Fe2Co2Pd, film with its surfaces parallel to the (101) planes, around 11 Å in thickness, indices relative to the ordered structure's axes, outermost Co exchanged for Ir; DFT (LDA); electron work function 4.78 eV
Ti8ZnSb2 (space group C2/m), (001) surface, 6.4 Å thick layer; DFT-PBEsol; electron work function 3.72 eV